Simulation summary

- MnPdO4 [P2_1/c], V_O[0] (next to 2 Mn and 1 Pd), 36-atom cell: BEEF-vdW total spin moment per cell 0.000 μB, largest atomic spin magnetic moment 2.964 μB
- TaSe2 [R-3m], sheet, 4 layers: optB88-vdW DOS near E_F (about ±0.2 eV) 0.617 states/eV per atom
- Ti3MoPt [Cmcm]: r2SCAN DOS near E_F (about ±0.2 eV) 0.701 states/eV per atom
- Sc3Au2Cu [P4/mmm], (110) surface, 7.0 Å film: HSE12s calculated VBM–CBM gap 0.00 eV
- Cd3ZnS2Se2(010) [Amm2], 15.8 Å film: HSE06 electron affinity 3.65 eV
- L12 NbRu3 [Pm-3m], Si_Nb, 25% Si: optB88-vdW DOS near E_F (about ±0.4 eV) 1.054 states/eV per atom
- HfNb6Mo2 [C2/m]: PET-OMat-S (machine-learned potential) mean atomic volume 18.0 Å³ per atom
- HfCo4Ge6 [I-42m]: PET-OMat-S (machine-learned potential) bulk modulus B 135 GPa
- Cu2PbS2Se [Cm]: HSE06 DOS near E_F (about ±0.4 eV) 0.335 states/eV per atom
- Hf3Zr2S8Te2 [P-3m1], neutral S-on-Te antisite, 45-atom cell, from the pure elements: PET-OMat-S (machine-learned potential) (remark: doubtful: it includes the strain energy of another functional's geometry) E_form -1.13 eV
- Pd8Te(110) [I4/mmm], 11.7 Å film: r2SCAN workfunction 4.92 eV
- V2MoPd, (110) film, about 11 Å thick: PBEsol unit cell dimension a 4.335 angstrom, lattice parameter b 5.965 angstrom, mean nearest-neighbor separation 2.527 angstrom, vertical distance between the top and bottom atoms 8.549 angstrom